Relaxed structures from a DFT study of W on Si's site at the C core of the basal 90° Shockley partial in SiC (P63mc)

They can include metastable forms and reference structures, such as a clean host or a free molecule. Learned potentials proposed many of the starting structures, and made any amorphous part.

The defect in the dipole's cell (C448Si447W, net moment 2 μB), relaxed in r2SCAN:
896
Lattice="19.5527 -20.1928 -1.5565 17.7566 20.1928 1.5522 0 0 12.3107" pbc="T T T"
Si 8.948 -2.406 -0.154
C 8.885 -5.509 -0.059
C 17.579 -17.965 -0.014
Si 19.37 -17.342 -0.009
C 19.455 -15.449 -0.01
Si 15.939 -14.796 -0.011
Si 21.243 -14.823 -0.011
C 15.97 -12.905 -0.011
C 21.284 -12.921 -0.013
Si 14.206 -12.276 -0.012
Si 19.512 -12.288 -0.012
Si 24.852 -12.308 -0.02
C 14.205 -10.403 -0.013
C 19.521 -10.396 -0.012
C 24.865 -10.396 -0.015
Si 12.429 -9.793 -0.014
Si 17.743 -9.767 -0.011
Si 23.084 -9.755 -0.013
Si 28.433 -9.757 -0.017
C 12.412 -7.919 -0.018
C 17.722 -7.875 -0.01
C 23.077 -7.844 -0.01
C 28.443 -7.828 -0.01
Si 8.881 -7.358 -0.033
Si 14.171 -7.284 -0.013
Si 19.491 -7.242 -0.01
Si 24.858 -7.197 -0.009
Si 30.235 -7.203 -0.018
C 14.129 -5.407 -0.01
C 19.439 -5.352 -0.008
C 24.83 -5.285 -0.004
C 30.261 -5.286 -0.021
Si 10.641 -4.898 -0.014
Si 5.407 -4.815 -0.018
Si 15.875 -4.75 -0.009
Si 21.203 -4.707 -0.01
Si 32.082 -4.687 -0.012
Si 26.62 -4.617 0.03
C 10.637 -3.068 0.003
C 5.488 -2.928 -0.015
C 15.773 -2.858 -0.003
C 21.089 -2.811 -0.012
C 32.164 -2.782 -0.016
Si 13.986 -2.255 -0.001
Si 3.788 -2.239 0.013
Si 19.27 -2.198 -0.007
Si 24.644 -2.115 0.011
Si 30.376 -2.106 -0.029
C 13.777 -0.366 0.018
C 19.064 -0.313 -0.002
C 36.011 -0.303 -0.005
C 26.565 -2.683 0.091
C 4.052 -0.346 0.074
Si 5.927 0.242 0.126
Si 11.981 0.234 0.108
Si 27.171 0.537 0.37
Si 9.382 0.201 1.24
C 8.059 -3.042 1.382
Si 25.081 0.535 1.403
C 8.963 2.096 1.422
C 20.231 -17.98 1.534
C 22.119 -15.465 1.529
C 16.807 -15.433 1.527
Si 18.584 -14.808 1.527
Si 23.918 -14.849 1.522
C 13.326 -12.884 1.528
C 18.623 -12.912 1.527
C 23.953 -12.937 1.521
Si 16.857 -12.282 1.526
Si 22.178 -12.294 1.525
C 11.549 -10.413 1.526
C 16.86 -10.399 1.526
C 22.191 -10.394 1.526
C 27.54 -10.405 1.521
Si 9.772 -9.811 1.524
Si 15.085 -9.778 1.526
Si 20.409 -9.762 1.527
Si 25.76 -9.752 1.524
C 9.764 -7.946 1.513
C 15.064 -7.894 1.525
C 20.392 -7.862 1.529
C 25.763 -7.83 1.528
Si 11.53 -7.33 1.527
Si 16.825 -7.257 1.528
Si 22.168 -7.225 1.529
Si 27.549 -7.185 1.533
C 6.252 -5.462 1.519
C 11.509 -5.47 1.531
C 16.773 -5.372 1.53
C 22.12 -5.331 1.53
C 27.558 -5.266 1.546
Si 8.024 -4.888 1.466
Si 13.241 -4.788 1.529
Si 18.528 -4.727 1.53
Si 23.893 -4.675 1.532
Si 29.385 -4.654 1.532
C 2.887 -2.872 1.544
C 13.163 -2.896 1.539
C 18.413 -2.833 1.531
C 23.778 -2.781 1.535
C 29.456 -2.757 1.533
Si 6.365 -2.362 1.534
Si 11.389 -2.313 1.532
Si 16.61 -2.217 1.537
Si 21.941 -2.175 1.531
Si 33.118 -2.172 1.527
C 21.697 -0.293 1.529
C 33.361 -0.28 1.501
Si 19.899 0.328 1.539
Si 35.162 0.337 1.525
Si 29.927 0.395 1.524
C 14.382 2.179 1.544
C 19.727 2.22 1.539
Si 5.179 2.797 1.546
Si 10.748 2.761 1.514
Si 16.155 2.822 1.542
Si 21.47 2.865 1.538
Si 31.858 2.894 1.544
C 5.247 4.698 1.536
C 10.685 4.665 1.528
C 16.067 4.713 1.539
C 21.397 4.749 1.544
C 31.921 4.779 1.543
Si 7.054 5.311 1.508
Si 12.469 5.319 1.535
Si 17.838 5.355 1.54
Si 28.426 5.457 1.548
C 7.076 7.233 1.526
C 12.443 7.23 1.538
C 17.798 7.251 1.542
C 23.118 7.282 1.547
C 28.426 7.321 1.543
Si 10.654 7.86 1.536
Si 16.013 7.871 1.541
Si 21.342 7.886 1.544
Si 26.651 7.914 1.548
C 10.658 9.778 1.54
C 16.007 9.766 1.543
C 21.328 9.764 1.542
C 26.643 9.774 1.539
Si 14.23 10.405 1.542
Si 19.558 10.396 1.543
Si 24.866 10.38 1.54
C 24.864 12.247 1.536
C 14.252 12.311 1.546
C 19.571 12.287 1.545
Si 16.041 12.931 1.546
Si 21.346 12.897 1.543
C 16.096 14.825 1.549
C 21.388 14.779 1.545
Si 27.662 -2.092 1.607
C 11.141 -0.421 1.618
C 1.343 -0.317 1.552
C 16.393 -0.331 1.554
Si 3.15 0.302 1.57
Si 14.57 0.285 1.576
C 3.352 2.194 1.552
C 30.084 2.288 1.558
C 24.912 2.386 1.55
Si 26.663 2.991 1.601
C 26.665 4.846 1.573
Si 23.147 5.403 1.55
Si 17.892 15.45 1.55
C 18.005 17.346 1.556
Si 16.256 17.995 1.553
C 28.157 -0.239 1.737
C 6.739 -0.527 1.765
C 8.263 -0.534 2.497
Si 8.802 -2.364 2.918
Si 8.882 -7.346 3.048
C 8.877 -5.487 3.025
Si 24.685 -2.119 3.043
C 24.413 -0.237 3
C 30.821 -0.248 3.015
Si 22.558 0.36 3.047
Si 7.937 2.724 2.975
C 7.952 4.646 3.026
C 17.575 -17.964 3.066
Si 19.366 -17.341 3.07
C 19.452 -15.448 3.067
Si 15.95 -14.782 3.067
Si 21.241 -14.822 3.066
C 15.977 -12.898 3.067
C 21.282 -12.92 3.064
Si 14.209 -12.279 3.068
Si 19.511 -12.288 3.066
Si 24.854 -12.309 3.057
C 14.207 -10.406 3.066
C 19.52 -10.396 3.066
C 24.867 -10.397 3.063
Si 12.433 -9.798 3.064
Si 17.742 -9.768 3.066
Si 23.084 -9.755 3.065
Si 28.433 -9.756 3.063
C 12.419 -7.931 3.06
C 17.721 -7.875 3.066
C 23.077 -7.844 3.067
C 28.442 -7.827 3.073
Si 14.174 -7.286 3.062
Si 19.49 -7.242 3.067
Si 24.859 -7.198 3.067
Si 30.235 -7.203 3.074
C 14.133 -5.408 3.062
C 19.436 -5.353 3.069
C 24.833 -5.288 3.068
C 30.263 -5.286 3.083
Si 5.406 -4.821 3.069
Si 10.616 -4.838 3.051
Si 15.874 -4.747 3.068
Si 21.201 -4.708 3.068
Si 32.088 -4.695 3.074
Si 26.623 -4.619 3.075
C 5.491 -2.943 3.08
C 10.57 -2.943 3.059
C 15.77 -2.854 3.074
C 21.082 -2.816 3.068
C 32.184 -2.801 3.079
C 26.573 -2.687 3.078
Si 3.782 -2.249 3.084
Si 13.979 -2.248 3.082
Si 19.265 -2.199 3.071
Si 30.414 -2.111 3.07
C 3.969 -0.35 3.113
C 13.7 -0.365 3.135
C 19.05 -0.315 3.069
C 36.001 -0.301 3.076
Si 0.503 0.321 3.094
Si 17.25 0.311 3.081
Si 32.564 0.361 3.052
C 6.066 2.131 3.069
C 11.661 2.124 3.083
C 17.072 2.205 3.078
C 22.356 2.246 3.079
C 32.711 2.255 3.076
C 27.527 2.377 3.148
Si 2.486 2.831 3.094
Si 13.454 2.785 3.085
Si 18.826 2.843 3.076
Si 24.072 2.929 3.1
Si 34.485 2.871 3.077
Si 29.277 2.998 3.093
C 13.376 4.684 3.076
C 18.741 4.73 3.079
C 24.031 4.8 3.1
C 29.3 4.85 3.083
Si 9.757 5.285 3.062
Si 15.157 5.337 3.079
Si 20.501 5.373 3.081
Si 25.783 5.444 3.107
Si 31.071 5.435 3.082
C 9.757 7.214 3.072
C 15.122 7.24 3.08
C 20.463 7.262 3.082
C 25.77 7.31 3.091
Si 7.977 7.867 3.068
Si 13.333 7.863 3.079
Si 18.683 7.878 3.08
Si 23.994 7.902 3.086
Si 29.31 7.917 3.082
C 13.332 9.77 3.081
C 18.672 9.765 3.081
C 23.983 9.768 3.08
Si 11.554 10.424 3.079
Si 16.899 10.4 3.082
Si 22.21 10.388 3.081
C 11.569 12.347 3.084
C 16.919 12.298 3.084
C 22.215 12.268 3.081
Si 18.699 12.918 3.084
Si 23.988 12.864 3.075
Si 13.367 12.954 3.083
C 18.753 14.808 3.087
C 13.412 14.853 3.085
Si 20.538 15.427 3.086
Si 15.222 15.468 3.087
C 15.329 17.367 3.089
Si 18.91 17.979 3.096
Si 5.761 0.24 3.151
Si 11.819 0.223 3.196
Si 27.877 0.564 3.443
Si 8.328 0.213 4.3
C 8.053 -3.012 4.505
Si 29.971 0.54 4.472
C 8.791 2.083 4.503
C 20.23 -17.978 4.608
Si 22.036 -17.358 4.612
C 22.118 -15.463 4.604
C 16.805 -15.435 4.606
Si 18.584 -14.81 4.607
Si 23.918 -14.847 4.597
C 13.323 -12.891 4.607
C 18.623 -12.913 4.606
C 23.953 -12.936 4.596
Si 16.857 -12.282 4.606
Si 22.178 -12.294 4.602
C 11.55 -10.413 4.603
C 16.86 -10.399 4.606
C 22.191 -10.394 4.604
C 27.537 -10.404 4.598
Si 9.773 -9.812 4.599
Si 15.085 -9.776 4.604
Si 20.409 -9.761 4.605
Si 25.76 -9.75 4.602
C 9.766 -7.949 4.586
C 15.063 -7.893 4.603
C 20.394 -7.86 4.605
C 25.761 -7.827 4.607
Si 11.529 -7.328 4.589
Si 16.825 -7.257 4.605
Si 22.171 -7.222 4.606
Si 27.544 -7.176 4.612
C 6.255 -5.465 4.6
C 11.509 -5.465 4.581
C 16.773 -5.372 4.606
C 22.127 -5.325 4.606
C 27.535 -5.242 4.625
Si 8.018 -4.873 4.561
Si 13.248 -4.801 4.602
Si 18.528 -4.727 4.608
Si 23.905 -4.668 4.605
Si 29.34 -4.603 4.608
C 2.889 -2.866 4.625
C 13.182 -2.92 4.61
C 18.414 -2.835 4.61
C 23.812 -2.766 4.597
C 29.338 -2.629 4.605
Si 11.414 -2.368 4.625
Si 6.373 -2.301 4.615
Si 16.614 -2.218 4.613
Si 21.953 -2.173 4.6
Si 33.128 -2.173 4.609
C 1.358 -0.317 4.643
C 16.412 -0.331 4.618
C 21.698 -0.293 4.576
C 33.361 -0.281 4.607
Si 14.603 0.287 4.632
Si 19.898 0.328 4.597
Si 35.159 0.338 4.618
Si 25.121 0.387 4.599
C 3.365 2.189 4.636
C 14.399 2.182 4.618
C 19.722 2.22 4.613
C 24.959 2.285 4.632
C 30.142 2.391 4.621
Si 10.68 2.692 4.593
Si 5.199 2.784 4.629
Si 16.163 2.825 4.617
Si 21.464 2.865 4.615
Si 31.892 2.936 4.618
C 10.651 4.627 4.605
C 5.254 4.689 4.615
C 16.072 4.715 4.617
C 21.394 4.75 4.62
C 26.663 4.833 4.649
C 31.941 4.808 4.619
Si 7.06 5.3 4.587
Si 12.451 5.3 4.612
Si 17.841 5.357 4.618
Si 23.141 5.415 4.626
Si 28.426 5.446 4.631
C 7.078 7.227 4.603
C 12.435 7.22 4.615
C 17.8 7.252 4.619
C 23.114 7.289 4.624
C 28.426 7.314 4.623
Si 10.652 7.862 4.61
Si 16.014 7.872 4.618
Si 21.339 7.889 4.621
Si 26.651 7.912 4.627
C 10.658 9.779 4.616
C 16.007 9.767 4.62
C 21.327 9.766 4.62
C 26.643 9.772 4.617
Si 14.23 10.407 4.619
Si 19.557 10.396 4.621
Si 24.868 10.382 4.618
C 14.252 12.314 4.622
C 19.57 12.286 4.623
C 24.866 12.252 4.614
Si 16.041 12.932 4.623
Si 21.345 12.896 4.621
C 16.096 14.826 4.626
C 21.386 14.777 4.624
Si 17.891 15.451 4.627
C 18.003 17.35 4.634
Si 16.253 17.995 4.63
Si 27.381 -2.063 4.673
C 6.586 -0.403 4.696
Si 3.177 0.298 4.669
Si 26.669 2.972 4.675
C 11.019 -0.536 4.827
C 26.895 -0.232 4.798
C 9.479 -0.559 5.505
Si 8.975 -2.391 5.974
C 17.579 -17.965 6.142
Si 19.37 -17.342 6.147
C 19.455 -15.449 6.145
Si 15.939 -14.796 6.144
Si 21.243 -14.823 6.144
C 15.971 -12.906 6.144
C 21.284 -12.921 6.142
Si 14.206 -12.276 6.144
Si 19.513 -12.288 6.143
Si 24.853 -12.308 6.135
C 14.205 -10.403 6.142
C 19.521 -10.396 6.143
C 24.865 -10.396 6.14
Si 12.43 -9.793 6.142
Si 17.743 -9.767 6.143
Si 23.084 -9.755 6.143
Si 28.433 -9.756 6.138
C 12.413 -7.92 6.137
C 17.722 -7.875 6.143
C 23.076 -7.844 6.145
C 28.442 -7.828 6.146
Si 8.882 -7.358 6.122
Si 14.172 -7.286 6.142
Si 19.491 -7.242 6.144
Si 24.858 -7.196 6.146
Si 30.235 -7.203 6.138
C 8.888 -5.509 6.095
C 14.132 -5.41 6.143
C 19.439 -5.352 6.145
C 30.261 -5.286 6.134
Si 10.644 -4.897 6.134
Si 5.407 -4.814 6.137
Si 15.877 -4.751 6.147
Si 21.203 -4.707 6.144
Si 32.082 -4.688 6.144
C 10.652 -3.069 6.141
C 5.489 -2.927 6.142
C 21.09 -2.812 6.142
C 32.164 -2.782 6.139
Si 19.271 -2.199 6.146
Si 30.376 -2.106 6.126
C 19.066 -0.313 6.146
C 24.236 -0.261 6.102
C 30.643 -0.215 6.079
Si 22.492 0.35 6.127
Si 32.497 0.372 6.125
C 11.685 2.131 6.132
Si 7.947 2.729 6.088
Si 13.466 2.798 6.149
C 7.954 4.652 6.122
Si 9.753 5.302 6.134
C 9.755 7.225 6.145
Si 7.975 7.87 6.144
C 24.83 -5.285 6.151
Si 26.619 -4.617 6.186
C 15.778 -2.859 6.152
C 26.565 -2.683 6.246
Si 13.993 -2.256 6.153
Si 3.788 -2.238 6.169
Si 24.643 -2.115 6.166
C 13.794 -0.366 6.172
C 4.051 -0.345 6.23
C 36.011 -0.303 6.15
Si 11.999 0.239 6.2
Si 0.498 0.323 6.168
Si 17.255 0.31 6.157
C 6.095 2.143 6.184
C 17.071 2.204 6.158
C 22.347 2.245 6.15
C 32.699 2.257 6.155
C 27.515 2.354 6.227
Si 18.827 2.841 6.156
Si 24.066 2.933 6.154
Si 29.269 2.946 6.175
Si 34.481 2.868 6.158
C 13.382 4.692 6.152
C 18.742 4.729 6.157
C 24.028 4.802 6.158
C 29.294 4.819 6.169
Si 15.161 5.341 6.154
Si 20.501 5.372 6.159
Si 25.783 5.441 6.181
Si 31.064 5.424 6.16
C 15.124 7.243 6.156
C 20.463 7.261 6.16
C 25.769 7.308 6.167
Si 13.335 7.864 6.153
Si 18.683 7.878 6.159
Si 23.993 7.901 6.163
Si 29.311 7.918 6.16
C 13.334 9.769 6.156
C 18.672 9.765 6.159
C 23.983 9.768 6.158
Si 11.556 10.419 6.157
Si 16.899 10.401 6.159
Si 22.21 10.388 6.159
C 11.575 12.336 6.162
C 16.918 12.299 6.162
C 22.216 12.268 6.159
Si 18.699 12.919 6.162
Si 23.99 12.862 6.154
Si 13.37 12.951 6.163
C 13.418 14.85 6.167
C 18.753 14.809 6.165
Si 20.538 15.429 6.165
Si 15.225 15.467 6.166
C 15.335 17.365 6.17
Si 18.912 17.98 6.177
Si 5.928 0.245 6.283
Si 27.171 0.537 6.526
Si 9.395 0.217 7.345
C 8.072 -3.029 7.522
Si 8.029 -4.879 7.615
Si 25.08 0.534 7.558
C 8.963 2.105 7.563
Si 10.739 2.801 7.645
C 20.231 -17.98 7.689
C 22.119 -15.465 7.685
C 16.807 -15.432 7.682
Si 18.585 -14.808 7.683
Si 23.919 -14.849 7.677
C 13.326 -12.883 7.683
C 18.624 -12.912 7.682
C 23.954 -12.938 7.676
Si 16.857 -12.282 7.682
Si 22.179 -12.295 7.68
C 11.549 -10.413 7.682
C 16.861 -10.399 7.681
C 22.191 -10.394 7.682
C 27.539 -10.404 7.677
Si 9.772 -9.81 7.68
Si 15.085 -9.778 7.682
Si 20.409 -9.762 7.683
Si 25.76 -9.752 7.679
C 9.765 -7.946 7.668
C 15.064 -7.896 7.68
C 20.392 -7.862 7.684
C 25.762 -7.83 7.684
Si 11.53 -7.33 7.681
Si 16.826 -7.261 7.682
Si 22.168 -7.225 7.684
Si 27.549 -7.185 7.689
C 6.256 -5.458 7.673
C 11.51 -5.469 7.684
C 16.777 -5.378 7.683
C 22.12 -5.331 7.685
C 27.558 -5.266 7.701
Si 13.245 -4.794 7.681
Si 18.53 -4.729 7.684
Si 23.893 -4.675 7.688
Si 29.385 -4.654 7.687
C 2.887 -2.871 7.699
C 13.176 -2.907 7.691
C 18.42 -2.836 7.685
C 23.778 -2.781 7.69
C 29.456 -2.758 7.688
Si 6.373 -2.358 7.685
Si 11.406 -2.327 7.67
Si 16.62 -2.221 7.692
Si 21.941 -2.175 7.686
Si 33.118 -2.172 7.683
C 11.152 -0.444 7.684
C 1.343 -0.316 7.707
C 16.417 -0.334 7.7
C 21.696 -0.293 7.684
C 33.361 -0.28 7.656
Si 3.149 0.303 7.725
Si 14.601 0.28 7.721
Si 19.898 0.327 7.692
Si 35.162 0.337 7.68
Si 29.927 0.395 7.679
C 3.352 2.195 7.707
C 14.384 2.177 7.699
C 19.726 2.22 7.694
C 30.084 2.288 7.713
C 24.912 2.386 7.706
Si 5.18 2.799 7.701
Si 16.155 2.823 7.697
Si 21.47 2.864 7.693
Si 31.858 2.894 7.699
C 5.248 4.7 7.691
C 10.678 4.693 7.668
C 16.069 4.715 7.694
C 21.396 4.749 7.699
C 26.665 4.846 7.729
C 31.921 4.779 7.698
Si 7.055 5.311 7.663
Si 12.469 5.327 7.689
Si 17.839 5.356 7.695
Si 23.147 5.403 7.706
Si 28.426 5.457 7.703
C 7.077 7.234 7.681
C 12.444 7.236 7.692
C 17.799 7.252 7.697
C 23.118 7.282 7.702
C 28.426 7.321 7.698
Si 10.653 7.862 7.689
Si 16.014 7.874 7.696
Si 21.342 7.886 7.699
Si 26.651 7.913 7.704
C 10.658 9.779 7.695
C 16.007 9.768 7.697
C 21.328 9.764 7.698
C 26.643 9.774 7.694
Si 14.23 10.405 7.697
Si 19.558 10.396 7.698
Si 24.867 10.38 7.696
C 24.865 12.248 7.692
C 14.252 12.311 7.701
C 19.571 12.287 7.7
Si 16.041 12.931 7.701
Si 21.347 12.898 7.698
C 16.096 14.825 7.705
C 21.388 14.78 7.7
Si 17.891 15.45 7.706
C 18.004 17.346 7.712
Si 16.256 17.995 7.708
Si 27.662 -2.092 7.762
Si 26.663 2.991 7.757
C 6.747 -0.522 7.919
C 28.157 -0.239 7.892
C 8.287 -0.525 8.636
Si 8.81 -2.358 9.064
Si 7.941 2.719 9.128
C 17.575 -17.964 9.222
Si 19.366 -17.341 9.225
C 19.452 -15.448 9.223
Si 15.95 -14.782 9.222
Si 21.241 -14.822 9.222
C 15.977 -12.898 9.222
C 21.282 -12.92 9.22
Si 14.209 -12.278 9.223
Si 19.511 -12.288 9.221
Si 24.855 -12.31 9.213
C 14.207 -10.406 9.222
C 19.521 -10.396 9.222
C 24.867 -10.397 9.218
Si 12.432 -9.797 9.22
Si 17.742 -9.768 9.222
Si 23.085 -9.755 9.22
Si 28.433 -9.756 9.219
C 12.419 -7.929 9.216
C 17.721 -7.876 9.222
C 23.077 -7.845 9.222
C 28.442 -7.827 9.228
Si 8.882 -7.343 9.202
Si 14.174 -7.287 9.219
Si 19.49 -7.243 9.223
Si 24.859 -7.198 9.223
Si 30.235 -7.203 9.23
C 8.878 -5.482 9.178
C 14.136 -5.41 9.219
C 19.437 -5.354 9.225
C 24.833 -5.288 9.223
C 30.263 -5.287 9.239
Si 5.408 -4.819 9.222
Si 10.618 -4.838 9.203
Si 15.884 -4.758 9.224
Si 21.201 -4.709 9.224
Si 32.088 -4.695 9.229
Si 26.623 -4.619 9.23
C 5.495 -2.941 9.231
C 10.576 -2.939 9.207
C 15.792 -2.874 9.23
C 21.083 -2.817 9.224
C 32.183 -2.801 9.234
C 26.573 -2.687 9.233
Si 14.01 -2.274 9.231
Si 3.784 -2.248 9.237
Si 19.268 -2.201 9.227
Si 24.684 -2.119 9.199
Si 30.413 -2.111 9.225
C 19.053 -0.317 9.226
C 36.001 -0.301 9.231
C 24.412 -0.237 9.155
C 30.82 -0.248 9.17
Si 0.503 0.321 9.25
Si 17.254 0.309 9.237
Si 22.556 0.359 9.203
Si 32.564 0.361 9.207
C 6.067 2.132 9.223
C 17.071 2.203 9.233
C 22.355 2.246 9.235
C 11.638 2.258 9.209
C 32.711 2.255 9.232
Si 2.487 2.831 9.249
Si 13.454 2.801 9.233
Si 18.826 2.843 9.231
Si 34.485 2.871 9.232
Si 29.277 2.998 9.248
C 7.954 4.644 9.181
C 13.386 4.702 9.23
C 18.741 4.73 9.234
C 29.3 4.85 9.238
Si 9.756 5.292 9.215
Si 15.161 5.345 9.234
Si 20.501 5.373 9.236
Si 31.071 5.435 9.237
C 9.756 7.218 9.228
C 15.125 7.247 9.235
C 20.463 7.262 9.237
C 25.769 7.31 9.246
Si 7.977 7.869 9.223
Si 13.334 7.866 9.234
Si 18.683 7.878 9.236
Si 23.994 7.902 9.241
Si 29.31 7.917 9.238
C 13.332 9.772 9.237
C 18.672 9.766 9.237
C 23.983 9.768 9.236
Si 11.553 10.423 9.235
Si 16.899 10.401 9.237
Si 22.211 10.389 9.236
C 11.569 12.347 9.239
C 16.919 12.299 9.239
C 22.216 12.269 9.236
Si 18.699 12.918 9.24
Si 23.99 12.866 9.23
Si 13.367 12.953 9.239
C 18.753 14.808 9.243
C 13.412 14.853 9.24
Si 20.538 15.427 9.242
Si 15.222 15.468 9.243
C 15.329 17.367 9.245
C 13.809 -0.413 9.271
C 3.97 -0.35 9.266
Si 5.763 0.242 9.303
C 27.527 2.377 9.303
Si 24.071 2.929 9.255
C 24.031 4.8 9.255
Si 25.783 5.444 9.262
Si 18.91 17.98 9.251
W 11.799 0.221 9.454
Si 27.877 0.565 9.598
Si 8.331 0.206 10.475
Si 29.97 0.54 10.628
C 9.765 -7.948 10.741
Si 11.528 -7.327 10.745
C 11.506 -5.461 10.739
Si 8.019 -4.87 10.714
C 8.056 -3.008 10.657
C 21.697 -0.293 10.734
C 8.793 2.078 10.665
Si 7.063 5.296 10.743
C 20.23 -17.978 10.763
Si 22.036 -17.359 10.767
C 22.119 -15.464 10.759
C 16.805 -15.435 10.761
Si 18.584 -14.81 10.762
Si 23.918 -14.848 10.752
C 13.323 -12.89 10.762
C 18.623 -12.913 10.761
C 23.953 -12.937 10.752
Si 16.857 -12.282 10.762
Si 22.178 -12.294 10.757
C 11.55 -10.412 10.759
C 16.86 -10.399 10.762
C 22.191 -10.394 10.759
C 27.538 -10.405 10.754
Si 9.773 -9.811 10.754
Si 15.085 -9.776 10.76
Si 20.41 -9.761 10.76
Si 25.76 -9.751 10.757
C 15.063 -7.893 10.76
C 20.394 -7.861 10.761
C 25.761 -7.828 10.762
Si 16.826 -7.26 10.762
Si 22.171 -7.223 10.761
Si 27.544 -7.176 10.767
C 6.256 -5.464 10.755
C 16.775 -5.377 10.765
C 22.127 -5.325 10.763
C 27.535 -5.242 10.78
Si 13.248 -4.801 10.758
Si 18.529 -4.729 10.764
Si 23.905 -4.668 10.761
Si 29.34 -4.603 10.764
C 2.891 -2.866 10.778
C 13.178 -2.917 10.764
C 18.417 -2.836 10.768
C 23.811 -2.766 10.753
C 29.338 -2.629 10.76
Si 11.4 -2.387 10.791
Si 6.373 -2.301 10.767
Si 16.619 -2.221 10.77
Si 21.952 -2.173 10.757
Si 33.128 -2.173 10.765
Si 27.381 -2.064 10.828
C 6.582 -0.403 10.843
C 1.359 -0.317 10.797
C 16.426 -0.334 10.784
C 33.361 -0.281 10.762
Si 3.179 0.298 10.823
Si 14.617 0.284 10.787
Si 19.896 0.327 10.755
Si 35.159 0.338 10.773
Si 25.12 0.387 10.754
C 3.367 2.189 10.791
C 14.395 2.181 10.77
C 19.721 2.219 10.769
C 24.959 2.285 10.787
C 30.142 2.39 10.777
Si 10.671 2.714 10.752
Si 5.201 2.783 10.784
Si 16.162 2.825 10.771
Si 21.463 2.864 10.771
Si 31.892 2.936 10.773
Si 26.669 2.972 10.83
C 10.648 4.644 10.769
C 5.255 4.689 10.771
C 16.073 4.716 10.772
C 21.394 4.75 10.775
C 26.663 4.833 10.804
C 31.941 4.808 10.774
Si 12.453 5.304 10.767
Si 17.841 5.357 10.773
Si 23.141 5.415 10.782
Si 28.426 5.446 10.786
C 7.08 7.225 10.759
C 12.435 7.223 10.771
C 17.8 7.252 10.775
C 23.114 7.289 10.779
C 28.426 7.314 10.779
Si 10.652 7.861 10.768
Si 16.015 7.874 10.774
Si 21.339 7.889 10.777
Si 26.651 7.912 10.782
C 10.658 9.778 10.773
C 16.008 9.768 10.776
C 21.327 9.766 10.775
C 26.643 9.772 10.772
Si 14.23 10.408 10.775
Si 19.557 10.396 10.776
Si 24.868 10.383 10.773
C 14.251 12.314 10.778
C 19.571 12.286 10.778
C 24.867 12.253 10.769
Si 16.041 12.932 10.778
Si 21.346 12.897 10.776
C 16.096 14.826 10.781
C 21.388 14.778 10.778
Si 17.892 15.452 10.782
C 18.004 17.35 10.789
Si 16.253 17.995 10.786
C 26.896 -0.232 10.954
C 10.888 -0.564 11.123
C 9.418 -0.579 11.755
C 30.643 -0.215 12.234
C 24.236 -0.261 12.258
Si 0.499 0.323 12.324
Si 17.252 0.311 12.321
Si 22.492 0.35 12.283
Si 32.497 0.371 12.28
C 6.097 2.14 12.342
C 11.687 2.128 12.293
C 17.069 2.204 12.314
C 22.347 2.246 12.305
C 32.699 2.257 12.311
Si 7.949 2.723 12.252
Si 13.467 2.797 12.302
Si 18.826 2.841 12.312
Si 24.066 2.933 12.309
Si 29.269 2.947 12.331
Si 34.481 2.868 12.314
C 7.956 4.647 12.282
C 13.381 4.691 12.306
C 18.742 4.729 12.313
C 24.028 4.802 12.314
C 29.294 4.819 12.324
Si 9.755 5.296 12.301
Si 15.16 5.34 12.308
Si 20.501 5.372 12.315
Si 25.783 5.441 12.336
Si 31.064 5.424 12.315
C 9.757 7.22 12.308
C 15.124 7.242 12.311
C 20.463 7.261 12.315
C 25.769 7.308 12.323
Si 7.976 7.868 12.301
Si 13.334 7.863 12.309
Si 18.683 7.878 12.314
Si 23.993 7.901 12.318
Si 29.31 7.918 12.315
C 13.334 9.769 12.312
C 18.672 9.765 12.315
C 23.983 9.768 12.313
Si 11.556 10.418 12.313
Si 16.899 10.401 12.315
Si 22.211 10.389 12.314
C 11.575 12.335 12.317
C 16.918 12.299 12.317
C 22.216 12.268 12.314
Si 18.7 12.919 12.317
Si 23.99 12.863 12.309
Si 13.37 12.951 12.319
C 13.418 14.85 12.322
C 18.753 14.809 12.32
Si 20.539 15.43 12.32
Si 15.225 15.467 12.321
C 15.335 17.365 12.325
Si 18.913 17.98 12.331
C 27.516 2.354 12.382
